With transition-state theory on r2SCAN+rVV10, we obtain for the reaction O-[C2H6ClSi]* + HfCl4 → O-HfCl3* + [C2H6ClSi]Cl at a full inhibitor layer of dichlorodimethylsilane (bound by SiMe2Cl2 + H* → SiC2H6Cl* + HCl; 3.3 per nm²), less one molecule per cell, on non-crystalline HfO2 with 6.7 surface OH groups per square nanometer (1.19 nm² cell, gas at 10 Pa) (remark: not checked against measurements; an unconfirmed saddle; one patch of a glass that a learned potential made; other bonds change too; with estimated vibrations) a log10 of the site-normalised net rate (s⁻¹) at 150 °C, parallel reactions not considered of -10.5, a log10 of the site-normalised net rate (s⁻¹) at 250 °C, parallel reactions not considered of -8.2 and a log10 of the site-normalised net rate (s⁻¹) at 350 °C, parallel reactions not considered of -7.0.
With transition-state theory on r2SCAN+rVV10, we obtain for the reaction HfCl4 → HfCl3* + Cl* at a full inhibitor layer of (dimethylamino)trimethylsilane (bound by SiMe3(NMe2) → SiC3H9* + C2H6N*; 0.7 per nm²) on a-SiO2 in the dried state (surface concentration of free OH: 1.4/nm²) with Si sites that are strained and exposed (1.45 nm² cell, gas at 10 Pa) (remark: not checked against measurements; one patch of a glass that a learned potential made; the product can fall back, so it assumes a further step that takes 1 s; the slab has a lower form; with estimated vibrations) a log10 of the site-normalised net rate (s⁻¹) at 150 °C, parallel reactions not considered of 0.0, a log10 of the site-normalised net rate (s⁻¹) at 250 °C, parallel reactions not considered of -0.5 and a log10 of the site-normalised net rate (s⁻¹) at 350 °C, parallel reactions not considered of -2.1.
With transition-state theory on rev-vdW-DF2//r2SCAN+rVV10, we obtain for the reaction MoCl5 → MoCl4* + Cl* on H-terminated Ge(100)-(2×1), one H per surface dimer atom (1.28 nm² cell, gas at 10 Pa) (remark: this method missed its lab check on sticking probabilities; a lower path may exist; an electron probably moves on adsorption; the product can fall back, so it assumes a further step that takes 1 s; with estimated vibrations) a log10 of the site-normalised net rate (s⁻¹) at 150 °C, parallel reactions not considered of -3.3, a log10 of the site-normalised net rate (s⁻¹) at 250 °C, parallel reactions not considered of -4.5, a log10 of the site-normalised net rate (s⁻¹) at 350 °C, parallel reactions not considered of -5.8 and a log10 of the site-normalised net rate (s⁻¹) at 450 °C, parallel reactions not considered of -6.8.
With transition-state theory on optB88-vdW//r2SCAN+rVV10, we obtain for the reaction ZnEt2 → ZnEt* + Et* (ZnEt2 = diethylzinc) at a full inhibitor layer of aniline (bound by aniline → C6H6N* + ½ H2; 4.5 per nm²), less one molecule per cell, on bare (100) face of TiN (1.78 nm² cell, gas at 10 Pa) (remark: not checked against measurements; its electronic state is in doubt; the product can fall back, so it assumes a further step that takes 1 s; with estimated vibrations) a log10 of the site-normalised net rate (s⁻¹) at 150 °C, parallel reactions not considered of -5.1, a log10 of the site-normalised net rate (s⁻¹) at 250 °C, parallel reactions not considered of -6.7 and a log10 of the site-normalised net rate (s⁻¹) at 350 °C, parallel reactions not considered of -7.8.
With transition-state theory on optB88-vdW//r2SCAN+rVV10, we obtain for the reaction O-[C3H9Si]* + MoO2(acac)2 → O-MoO(acac)2(O[C3H9Si])* (MoO2(acac)2 = bis(acetylacetonato)dioxomolybdenum) at a full inhibitor layer of (dimethylamino)trimethylsilane (bound by SiMe3(NMe2) + H* → SiC3H9* + C2H7N; 2.7 per nm²), less one molecule per cell, on non-crystalline Al2O3 with 7.2 surface OH groups per square nanometer (1.11 nm² cell, gas at 10 Pa) (remark: not checked against measurements; an unconfirmed saddle; crowded by its periodic images; one patch of a glass that a learned potential made; the slab has a lower form; with estimated vibrations) a log10 of the site-normalised net rate (s⁻¹) at 150 °C, parallel reactions not considered of -17.4, a log10 of the site-normalised net rate (s⁻¹) at 250 °C, parallel reactions not considered of -11.7 and a log10 of the site-normalised net rate (s⁻¹) at 350 °C, parallel reactions not considered of -9.9.
With transition-state theory on optB88-vdW//r2SCAN+rVV10, we obtain for the reaction MoO2Br2 → MoO2Br* + Br* on clean (110) facet of W (1.13 nm² cell, gas at 10 Pa) (remark: r2SCAN+rVV10 missed its lab check on sticking probabilities; a higher saddle may lie on the way; a lower, reacted state exists; the product can fall back, so it assumes a further step that takes 1 s; the saddle may be that of another motion) a log10 of the site-normalised net rate (s⁻¹) at 150 °C, parallel reactions not considered of 1.3, a log10 of the site-normalised net rate (s⁻¹) at 250 °C, parallel reactions not considered of 1.0, a log10 of the site-normalised net rate (s⁻¹) at 350 °C, parallel reactions not considered of 0.8 and a log10 of the site-normalised net rate (s⁻¹) at 450 °C, parallel reactions not considered of 0.7.
Calculations on the reaction Ru(dmbd)(CO)3 → RuC9H10O3* (in which the surface's O-H bond parts; Ru(dmbd)(CO)3 = tricarbonyl(2,3-dimethylbutadiene)ruthenium) on hydroxylated (0001) surface of hexagonal La2O3 with 10.0 OH groups per nm² (1.20 nm² cell, gas at 10 Pa) with transition-state theory on rev-vdW-DF2//r2SCAN+rVV10 (remark: this method missed its lab check on sticking probabilities; the product can fall back, so it assumes a further step that takes 1 s; the slab has a lower form; the surface has many forms, and lower ones may exist) yield a log10 of the site-normalised net rate (s⁻¹) at 150 °C, parallel reactions not considered of -5.0, a log10 of the site-normalised net rate (s⁻¹) at 250 °C, parallel reactions not considered of -7.2, a log10 of the site-normalised net rate (s⁻¹) at 350 °C, parallel reactions not considered of -8.7 and a log10 of the site-normalised net rate (s⁻¹) at 450 °C, parallel reactions not considered of -9.8.
With transition-state theory on rev-vdW-DF2//r2SCAN+rVV10, we obtain for the reaction HfCp(NMe2)3 → C11H22HfN3* + H* (by C-H scission, on the surface's metal atoms; HfCp(NMe2)3 = (cyclopentadienyl)tris(dimethylamido)hafnium) on ruthenium (0001) surface with an ordered (2×2) oxygen adlayer in hcp hollows at 1/4 monolayer coverage (1.01 nm² cell, gas at 10 Pa) (remark: this method missed its lab check on sticking probabilities; assumes that the H is carried off; crowded by its periodic images; the adsorbed molecule has a nearly broken bond; with estimated vibrations) a log10 of the site-normalised net rate (s⁻¹) at 150 °C, parallel reactions not considered of 4.1, a log10 of the site-normalised net rate (s⁻¹) at 250 °C, parallel reactions not considered of 4.1, a log10 of the site-normalised net rate (s⁻¹) at 350 °C, parallel reactions not considered of 4.0 and a log10 of the site-normalised net rate (s⁻¹) at 450 °C, parallel reactions not considered of 4.0.
Calculations on the reaction Ru(PhEt)(Et-chd·H)* + H2 → Ru(Et-chd·H)(H2)* + PhEt (with further changes of bonds, with the co-reactant's H-H bond parted) on hydroxylated monoclinic ZrO2(-111), with 4.5 bridging OH per nm², carrying the product of O-H* + Ru(PhEt)(Et-chd) → O-Ru(PhEt)(Et-chd·H)* (1.33 nm² cell, gas at 10 Pa) with transition-state theory on HSE06-D3(BJ)//r2SCAN+rVV10 (remark: not checked against measurements; a lower path may exist; an unconfirmed saddle; other bonds change too; the saddle may be that of another motion; with estimated vibrations) yield a log10 of the site-normalised net rate (s⁻¹) at 150 °C, parallel reactions not considered of -9.8, a log10 of the site-normalised net rate (s⁻¹) at 250 °C, parallel reactions not considered of -7.5, a log10 of the site-normalised net rate (s⁻¹) at 350 °C, parallel reactions not considered of -5.9 and a log10 of the site-normalised net rate (s⁻¹) at 450 °C, parallel reactions not considered of -4.7.
With transition-state theory on optB88-vdW//r2SCAN+rVV10, we obtain for the reaction Ru(tmm)(CO)3 → Ru(tmm)(CO)2* + CO (Ru(tmm)(CO)3 = tricarbonyl(trimethylenemethane)ruthenium) on H/Si(110) (1 H on each first-layer Si) (1.25 nm² cell, gas at 10 Pa) (remark: r2SCAN+rVV10 missed its lab check on sticking probabilities) a log10 of the site-normalised net rate (s⁻¹) at 150 °C, parallel reactions not considered of -14.6, a log10 of the site-normalised net rate (s⁻¹) at 250 °C, parallel reactions not considered of -11.8, a log10 of the site-normalised net rate (s⁻¹) at 350 °C, parallel reactions not considered of -9.8 and a log10 of the site-normalised net rate (s⁻¹) at 450 °C, parallel reactions not considered of -8.4.
Calculations on the reaction MoCl5 → MoCl4* + Cl* at a full inhibitor layer of bis(dimethylamino)dimethylsilane (bound by SiMe2(NMe2)2 → SiC4H12N* + C2H6N*; 1.3 per nm²), less one molecule per cell, on pristine C54-TiSi2(001) (1.57 nm² cell, gas at 10 Pa) with transition-state theory on optB88-vdW//r2SCAN+rVV10 (remark: not checked against measurements; its electronic state is in doubt; the product can fall back, so it assumes a further step that takes 1 s; the slab has a lower form; with estimated vibrations) yield a log10 of the site-normalised net rate (s⁻¹) at 250 °C, parallel reactions not considered of 3.4, a log10 of the site-normalised net rate (s⁻¹) at 400 °C, parallel reactions not considered of 3.1 and a log10 of the site-normalised net rate (s⁻¹) at 550 °C, parallel reactions not considered of 2.9.
Calculations on the reaction Si-H* + Ru(dmbd)(CO)3 → Si-Ru(CO)3(dmbd·H)* (Ru(dmbd)(CO)3 = tricarbonyl(2,3-dimethylbutadiene)ruthenium) on β-Si3N4(0001) with 6.0 Si-H/nm² and 6.0 NH/nm² (1.50 nm² cell, gas at 10 Pa) with transition-state theory on optB88-vdW//r2SCAN+rVV10 (remark: r2SCAN+rVV10 missed its lab check on sticking probabilities; the product can fall back, so it assumes a further step that takes 1 s; with estimated vibrations) yield a log10 of the site-normalised net rate (s⁻¹) at 150 °C, parallel reactions not considered of -20.2, a log10 of the site-normalised net rate (s⁻¹) at 250 °C, parallel reactions not considered of -19.0, a log10 of the site-normalised net rate (s⁻¹) at 350 °C, parallel reactions not considered of -18.2 and a log10 of the site-normalised net rate (s⁻¹) at 450 °C, parallel reactions not considered of -17.6.